First-principles data

r2SCAN+D3(BJ)-ATM run on AuAlSe2 (space group I-42d, no. 122) finished: calculated smallest valence-to-conduction band gap at the same k-point = 0.658 eV